When VNaO2 (R-3m, no. 166) is calculated with r2SCAN, the B0 is 128 GPa.
When La2PtSi2 (C2/m) is calculated with r2SCAN, the B0 is 79 GPa.